## Mo((CH3)3CN)2(CH3NCH2)(N(CH3)2) adsorbed on Mo(111)
rev-vdW-DF2 results
minimum Mo-Mo bond length between adsorbate and surface: 2.75 Å
nearest-neighbour C_ads–Mo_surf distance: 2.25 Å
nearest-neighbour N_ads–Mo_surf distance: 2.09 Å
nearest-neighbour H_ads–Mo_surf distance: 2.10 Å
longest Mo-N bond length in the adsorbate: 2.33 Å
longest C-N bond length in the adsorbate: 1.51 Å

## MoO(NH2)Cl4/β-Mo2N(001) (mixed Mo/N termination)
rev-vdW-DF2 results
remark: some starts fell apart, so it may be short-lived
minimum Mo-Mo bond length between adsorbate and surface: 2.65 Å
nearest-neighbour Cl_ads–Mo_surf distance: 2.44 Å
nearest-neighbour N_ads–Mo_surf distance: 2.12 Å
nearest-neighbour O_ads–Mo_surf distance: 2.05 Å
longest Mo-Cl bond length in the adsorbate: 2.61 Å
intramolecular Mo–N bond length of the adsorbed species: 2.10 Å